Calculated properties

cubic BaO₃Ti, under biaxial strain of +2% in the (001) plane, other dimensions fixed
functional: WC
energy difference ΔE with respect to the unstrained lattice: 12.78 meV per atom
mean in-plane stress (negative in compression): 7.692 GPa

bulk Janus 3R-MoSSe, +3% uniaxial deformation along [112̄0]
functional: PBE+D3(BJ)
energy difference ΔE with respect to the unstrained lattice: 8.846 meV per atom
uniaxial normal stress (compression negative): 5.100 GPa